DFT results

Within rev-vdW-DF2, H2_ads → 2 H_ads on MoSi2(112) (tetragonal, Si-terminated, H precoverage 9.7 nm⁻²) (A = 1.24 nm²) (remark: the barrier may be too high, as the path starts above the reactants' lowest state; the surface itself rearranges; the layer rearranges into a higher form than its reference, and a lower one may exist; DFT didn't follow the whole path) is found to have a TS bond distance of the cleaving H–H bond of 0.78 Å, a magnitude of the TS imaginary frequency with the slab atoms held fixed of 569 1/cm, a net QTAIM charge on the adsorbate in the transition state of -0.03 e and a ZPE correction to the forward barrier of 0.04 eV.
The band of the rock of CH3 bonded to Si (mixed with the bend of NH bonded to two Si; the 3rd highest in wavenumber of 3 such; 2 modes per cell) at the reacting site after the step N-H* + SiMe3Cl → N-SiMe3* + HCl on (0001)-oriented β-Si3N4 with 6.0 NH2 and 6.0 NH surface species per nm² (simulation cell of 1.5 nm²) was studied in r2SCAN+rVV10 (remark: such values missed their lab check in r2SCAN+rVV10; the product may have lower forms; less sure, as it couples to atoms that were held), where its minimum harmonic wavenumber among the band's modes equals 667 1/cm and its ν̃_harm of the band's highest-wavenumber component equals 689 1/cm.
LaHg3 [P63/mmc] (r2SCAN structure) was studied in PBEsol, where its ρλ along the a axis at constant λ equals 15.1 ×10⁻¹⁶ Ω m², its c-axis ρ₀λ figure of merit in the constant-mean-free-path approximation equals 15.6 ×10⁻¹⁶ Ω m² and its ρλ product (constant mean free path, from the direction-averaged conductivity) equals 15.2 ×10⁻¹⁶ Ω m².
CNH adsorbed on Mo/N-terminated β-Mo2N(001) was studied in optB88-vdW//rev-vdW-DF2 (remark: the same calculation in rev-vdW-DF2 missed its lab check; the program warned about an electronic state), where its formation energy w.r.t. CH4(g) + NH3(g) + H2(g) equals 0.90 eV.
Ge on Al's site in wurtzite AlN [P63mc] (charge +1, no free-carrier scattering, 1e20 defects/cm³, averaged over directions) was studied in HSE06 (partly with r2SCAN force constants) + T-matrix and Boltzmann transport (remark: the same calculation in r2SCAN missed its lab check on dopants that give free carriers; the defect's scattering is probably a little low), where its kL (T = 300 K, boundary scattering length 20 nm) equals 30.9 W/(m K), its kL (T = 300 K, boundary scattering length 100 nm) equals 67.6 W/(m K) and its kL (T = 300 K, boundary scattering length 1000 nm) equals 119 W/(m K).
An O atom (bonded to 1 Ga and 3 Zn; 3.23 Å from the defect) at an O vacancy holding one H (charge +1; as H on metal; the missing O was bonded to 2 Ga and 1 Zn; nearest metals Zn at 1.9 Å, Ga at 2.1 Å, Ga at 2.2 Å, Ga at 3.2 Å and Zn at 3.2 Å) in a-GaZnO (Ga:Zn = 1:1) was studied in LAK on r2SCAN geometries (remark: such values missed their lab check; a learned potential made the glass), where its electric quadrupole coupling constant C_Q of the O-17 nucleus equals 3.11 MHz.
the reaction Rh(cod)* → Rh(cyclo[CCH2CH2CHCHCH2CH2CH])* + H* on Rh(211) (cod: 1,5-cyclooctadiene) was studied in rev-vdW-DF2 (remark: this method puts whole depositions too far uphill), where its ΔEr (each adsorbed species calculated separately) equals -0.23 eV.
Within PBE0-D3(BJ)//ωB97X-D3(BJ), the unimolecular gas-phase decomposition of AlCl(NH3) to AlCl + NH3 (remark: not checked against measurements) is found to have a ΔE_diss(0 K) of 0.51 eV.
the aqueous-phase reaction of HF2⁻ with Si(OH)3-SiH3 (Si cluster model) that breaks the Si-Si bond (associative attack at 1 molar etchant, with 4 more water molecules included explicitly) was studied in ωB97M-V/SMD//B3LYP-D4 (remark: this method missed its lab check; the change with temperature is unreliable), where its Δ‡G at 80 °C (greatest increase from the reactants or any preceding local minimum) equals 59.7 kJ mol⁻¹ and its log10 of the Eyring rate constant per bond (s⁻¹) at 80 °C and 1 M etchant equals 4.0.
Within HSE06, the (H_{i} + C_{N}) complex in sinoite (disilicon dinitride oxide) (charge -1, spin 1/2, about C1 symmetry, nucleus: Si with 1 O at 1.64 Å, 2 N at 1.73 to 1.74 Å and 1 C at 1.78 Å, 2.44 Å from the atom with the most spin) (remark: this charge is never the stable one; the isotropic part lacks core polarization) is found to have an isotropic ²⁹Si hyperfine parameter A_iso of -2.38 MHz and an anisotropic ²⁹Si hyperfine constant b (A∥ = a + 2b) of -3.90 MHz.
Within HSE06 on r2SCAN geometries, an In atom (bonded to 5 O at 2.04 to 2.43 Å) in amorphous In-Ga-Zn oxide (In:Ga:Zn = 2:2:1) (defect-free, quenched sample 5) (remark: such values missed their lab check, which had only other elements; a learned potential made the glass; the sign means little, as η is near 1) is found to have a ¹¹⁵In quadrupolar coupling constant C_Q of 246 MHz.
Within HSE06 + Boltzmann transport with a constant mean free path, YNiAl4 [Cmcm] (r2SCAN structure, axes a < c < b) (remark: the same calculation in r2SCAN missed its lab check; so anisotropic that a polycrystal's value can lie far from the mean) is found to have an apparent carrier density 1/(e·abs(⟨RH⟩)) at 295 K of 3.30 ×10²² cm⁻³ and a Hall mobility μH at 295 K per nanometer of mean free path of 1.15 cm²/Vs.
The reaction SiH2(g) + H* → SiH3* (insertion in a surface bond) at a surface Si atom at a step's edge on H-saturated 4H-SiC(000-1) with single-bilayer steps (surface supercell of 2.62 nm²) was studied in transition-state theory on r2SCAN+rVV10 (remark: not checked against measurements), where its log k (base 10, s⁻¹) referenced to the adsorbed state, T = 1100 °C equals 12.0, its log k (base 10, s⁻¹) referenced to the adsorbed state, T = 1350 °C equals 12.1 and its log k (base 10, s⁻¹) referenced to the adsorbed state, T = 1600 °C equals 12.2.
An O atom (neighbours Ga at 1.83 Å (which has 5 O), Zn at 1.94 Å (5 O), Zn at 2.10 Å (5 O), In at 2.17 Å (6 O)) in a-In–Ga–Zn–O with cation ratio In:Ga:Zn = 4:1:1 (defect-free quenched configuration #2, spectral broadening 1 eV, measured ZnO peak used as the energy calibration standard) was studied in r2SCAN with half a core hole (remark: such values missed their lab check; a learned potential made the glass), where its oxygen K-edge photoabsorption onset (defined by σ reaching 0.25 Mb) equals 532.02 eV, its O K-edge absorption centroid position in the 528–548 eV window equals 539.45 eV, its O K-edge XAS peak position (1st of 4 peaks) equals 533.8 eV, its position of the 2nd of 4 oxygen K-edge absorption peaks equals 535.7 eV, its oxygen K-edge NEXAFS peak position (3rd peak out of 4) equals 538.6 eV and its O K-edge XAS peak position (4th of 4 peaks) equals 542.0 eV.
The reaction [C2H5O]* + Hf(NMe2)4 → NMe2* + [C2H5O]Hf(NMe2)3 (Hf(NMe2)4 = tetrakis(dimethylamido)hafnium) at a full inhibitor layer of ethanol (bound by EtOH + OH* → C2H5O* + H2O; 5.9 per nm²), less one molecule per cell, on amorphous HfO2 with 6.7 OH per 100 Å² of surface (A = 1.19 nm², P = 10 Pa) was studied in transition-state theory on r2SCAN+rVV10 (remark: not checked against measurements; a higher saddle may lie on the way; an unconfirmed saddle; one patch of a glass that a learned potential made; with estimated vibrations), where its log10 of the forward prefactor in s⁻¹ at 250 °C, with the adsorbed state as the initial state equals 7.5 and its log10 k_fwd (k_fwd in s⁻¹, adsorbed reactant) at 250 °C equals -12.6.
The reaction imidazole → N2C3H3* + H* (by N-H scission) on clean Cu(111) (supercell area of 0.88 nm²) was studied in optB88-vdW//r2SCAN+rVV10 (remark: r2SCAN+rVV10 missed its lab check on barriers), where its Ea from the adsorbed state equals 1.49 eV and its ETS − E(separated reactants) equals 0.61 eV.